DFT (r2SCAN) gives V3S4 in C2/m a formation energy of -1.3 eV per atom.

DFT (r2SCAN) predicts that Li2EuGeS4 in I-42m has a formation energy of -1.4 eV per atom.

DFT (r2SCAN) predicts that BaZn₂(BO₃)₂ in P2₁2₁2₁, no. 19 has a formation energy of -2.4 eV per atom.

DFT (r2SCAN) predicts that BeCdGe₂As₄ in I4̄, no. 82 has a formation energy of -0.2 eV per atom.